DFT results

formula	symmetry	system	functional	remark	result
Sn7ZnSe8	Cm	-	HSE06@PBE	-	calculated direct band gap 0.720 eV
rhombohedral Ge₂SSe	R-3m	-	r²SCAN	-	V/N 20.9 Å3/atom
trigonal Ba₃SnNb₂O₉	P-3m1	-	GGA-PBE	doubtful	m_e* 1.12 m_e
monoclinic PtPd₄CoSi₃	Pm	shear strain of +2.25% between the [001] and [010] directions	WC	-	magnetic moment 0.09 Bohr magnetons per atom
WReS3Se	P3m1	-	PBE+D3(BJ)	-	V/N 18.0 Å3/atom
monoclinic CdHgZn₂Te₄	Cm	+3% strain along the [010] axis, no transverse cell relaxation	HSE06@PBE	-	calculated E_g 0.91 eV
tetragonal CuIn₂AsS₂	I-4m2	-	PET-MAD-S 1.6 (machine-learned potential)	-	ΔH_f -0.54 eV per atom
orthorhombic WHfO₄	Cmmm	constrained to the WRuO₄ lattice	GGA-PBE	-	DOS within ~0.2 eV of E_F 0.536 states/eV per atom
cubic CsLi₂Sb	Fm-3m	-	PBE+D4	-	softest optical mode frequency at q = 0 (negative if unstable) 67.79 cm⁻¹
rhombohedral Zn₂HfSiO₆	R3	-	GGA-PBE	-	V/N 10.6 Å3/atom
tetragonal GeSi₃	P-4m2	(100) plane strained biaxially by +2.4%	GW (G₀W₀@PBE)	doubtful: the step to a band edge, which was taken from another method's bands, may not hold here	calculated E_g 0.61 eV
triclinic Li₂W₂O₇	P-1	(001) plane strained biaxially by -2%	optB88-vdW	-	E_strain 3.547 meV atom⁻¹; ⟨σ_∥⟩ (tension positive) -2.263 GPa
LiSbS2	C2/c	+1.6% uniaxial strain along [010]	r²SCAN+D3(BJ)	doubtful: the gap is so narrow that the bands may be crossed or inverted	calculated E_g 0.13 eV
rhombohedral Al₆MoO₁₂	R-3	shear strain of +1.12% between the [11-20] and [1-100] directions	r²SCAN	-	mean nearest-neighbour (NN) spacing 1.863 Å; shortest bond length from O to its first coordination sphere 1.833 Å; largest O–ligand distance in the first coordination shell 2.026 Å
Sc2BAl3N6	Cm	-	GGA-PBEsol	-	m_e* 1.78 m_e
NbWS₄	-	freestanding sheet	GGA-PBEsol	-	work function Φ 5.96 eV